Simulation summary

[r²SCAN] TiPdB [P-3m1]: D_calc = 7.526 g/cm³, avg. NN distance rNN = 2.238 Å, cell parameter a = 2.958 Å, unit cell dimension c = 9.612 Å, average Pd-site bond length (12 nearest neighbors) = 2.866 Å
[r²SCAN] Mg-Ti-Ir compound MgTi2Ir3 [P4/mmm]: D_calc = 12.87 g/cm³, avg. NN distance rNN = 2.646 Å, cell parameter a = 2.998 Å, unit cell dimension c = 10.00 Å, average Ti-site bond length (12 nearest neighbors) = 2.773 Å
[r²SCAN] Cr3Si [Fm-3m], -1.6% uniaxial strain along [001] (remark: doubtful): D_calc = 6.389 g/cm³, avg. NN distance rNN = 2.496 Å, shortest Si–neighbor distance in the first coordination shell = 2.496 Å, longest Si bond length in the first coordination shell = 2.496 Å, ⟨ε⊥⟩ = 0.418 % [measured: unstrained Cr3Si (cubic, Pm-3n): density 6.45 g/cm³ (theoretical density)]
[r²SCAN] Cd2SiGePAs3 [P1]: D_calc = 5.056 g/cm³, avg. NN distance rNN = 2.389 Å, cell parameter a = 5.874 Å, unit-cell parameter b = 5.913 Å, unit cell dimension c = 6.873 Å, average Cd-site bond length (4 nearest neighbors) = 2.628 Å
[r²SCAN] Sn3Se2Te [C2/c]: D_calc = 6.143 g/cm³, avg. NN distance rNN = 2.992 Å, cell parameter a = 7.474 Å, unit-cell parameter b = 13.11 Å, unit cell dimension c = 7.522 Å, angle between the a and c axes of the conventional cell = 109.7 °
[r²SCAN] Cd2SnGeN4 [I-4]: D_calc = 6.856 g/cm³, avg. NN distance rNN = 1.992 Å, cell parameter a = 4.996 Å, unit cell dimension c = 9.163 Å, average Cd-site bond length (4 nearest neighbors) = 2.269 Å
[r²SCAN] gold indium gallium telluride Au2InGaTe4 [I-42m]: D_calc = 7.125 g/cm³, avg. NN distance rNN = 2.707 Å, cell parameter a = 6.325 Å, unit cell dimension c = 12.69 Å, average Au-site bond length (4 nearest neighbors) = 2.726 Å
[r²SCAN+D3(BJ)] ZrV2S3Se3 [P3m1]: D_calc = 4.694 g/cm³, avg. NN distance rNN = 2.489 Å, cell parameter a = 3.486 Å, unit cell dimension c = 17.69 Å, average V-site bond length (6 nearest neighbors) = 2.485 Å
[r²SCAN+D3(BJ)] Al2SeS [R3m]: D_calc = 2.953 g/cm³, avg. NN distance rNN = 2.373 Å, cell parameter a = 3.646 Å, unit cell dimension c = 24.18 Å, average Al-site bond length (4 nearest neighbors) = 2.423 Å
[r²SCAN] MgCdZn2O4 [I-42m]: D_calc = 5.386 g/cm³, avg. NN distance rNN = 1.994 Å, cell parameter a = 4.715 Å, unit cell dimension c = 9.192 Å, average O-site bond length (4 nearest neighbors) = 2.029 Å
[r²SCAN] magnesium zinc cadmium telluride Mg2ZnCdTe4 [I-4]: D_calc = 4.665 g/cm³, avg. NN distance rNN = 2.719 Å, cell parameter a = 6.402 Å, unit cell dimension c = 12.80 Å, average Te-site bond length (4 nearest neighbors) = 2.773 Å
[HSE] Mg2Ge2P3As [C2]: D_calc = 3.313 g/cm³, avg. NN distance rNN = 2.394 Å, cell parameter a = 12.17 Å, unit-cell parameter b = 5.792 Å, unit cell dimension c = 5.832 Å, angle between the a and c axes of the conventional cell = 118.1 °
[r²SCAN] gallium nitride Ga2N [I4_1/amd]: D_calc = 6.625 g/cm³, avg. NN distance rNN = 1.991 Å, cell parameter a = 4.579 Å, unit cell dimension c = 7.339 Å, average Ga-site bond length (3 nearest neighbors) = 2.194 Å
[r²SCAN] Ga5AlAs4Sb2 [Pmm2]: D_calc = 5.145 g/cm³, avg. NN distance rNN = 2.494 Å, cell parameter a = 4.121 Å, unit-cell parameter b = 12.38 Å, unit cell dimension c = 5.815 Å, average As-site bond length (4 nearest neighbors) = 2.482 Å
[r²SCAN] lithium gallium sulfide LiGaS2 [I-42d]: D_calc = 2.925 g/cm³, avg. NN distance rNN = 2.319 Å, cell parameter a = 5.577 Å, unit cell dimension c = 10.28 Å, mean bond length at the Ga site for 4-fold coordination = 2.283 Å [measured: LiGaS2 (Pna21): density 2.94 g/cm³ (calculated X-ray density)]
[HSE] CsRbThGeS4 [P2/m]: D_calc = 4.619 g/cm³, avg. NN distance rNN = 2.939 Å, cell parameter a = 7.174 Å, unit-cell parameter b = 4.186 Å, unit cell dimension c = 8.140 Å, angle between the a and c axes of the conventional cell = 106.7 °